Compound  Case  Functional  Remark  Energy of formation [eV/atom]  experiment
NbMoTe4  two-dimensional structure  PET-OMAD-S (machine-learned potential)  -  -0.32  -
orthorhombic GeSe  -  LDA  doubtful: it includes the strain energy of another functional's geometry  -0.20  formation enthalpy = -50.3 kJ/mol (298.15 K, fluorine combustion calorimetry)